compound, space group, system, functional, remark, result
molybdenum mononitride (MoN), No. 62, "Ga impurity, rich limits from the elemental reference phases or the onset of spontaneous vacancy formation, neglecting secondary compound phases", PBEsol on r²SCAN geometries, "the same calculation in r2SCAN missed its lab check; the perfect host can distort, which makes this less sure; this route is in doubt", "Q (V_Mo mechanism, equilibrium, Mo-rich, from the most stable site) 3.96 eV; activation energy for Mo-vacancy-mediated diffusion at equilibrium under N-rich conditions, referenced to the most stable site 2.89 eV"
Mo2C, Pbcn, "dissolved In, rich limits set by the pure elements or spontaneous vacancies, ignoring other compounds", RPBE on r²SCAN geometries, the same calculation in r2SCAN missed its lab check, "Q (V_Mo mechanism, equilibrium, Mo-rich, from the most stable site) 4.87 eV; activation energy for Mo-vacancy-mediated diffusion at equilibrium under C-rich conditions, referenced to the most stable site 4.60 eV"
molybdenum disilicide (MoSi2), No. 139, "Zr impurity, rich limits from the elemental reference phases or the onset of spontaneous vacancy formation, neglecting secondary compound phases", RPBE on r²SCAN geometries, the same calculation in r2SCAN missed its lab check; may not be converged with the cell's size; this route is in doubt, "Q (V_Mo mechanism, equilibrium, Mo-rich, from the most stable site) 9.13 eV; activation energy for Mo-vacancy-mediated diffusion at equilibrium under Si-rich conditions, referenced to the most stable site 7.75 eV"
molybdenum phosphide (MoP), No. 187, "Mg impurity, rich limits from the elemental reference phases or the onset of spontaneous vacancy formation, neglecting secondary compound phases", PBEsol on r²SCAN geometries, the same calculation in r2SCAN missed its lab check; this route is in doubt, "Q (V_Mo mechanism, equilibrium, Mo-rich, from the most stable site) 6.31 eV; activation energy for Mo-vacancy-mediated diffusion at equilibrium under P-rich conditions, referenced to the most stable site 4.79 eV"